{"formula": "Si₄TaTi₃", "sg": "Pmmm", "xc": "DFT-PBEsol", "DOS near EF (about ±0.2 eV) [states/eV per atom]": 0.550}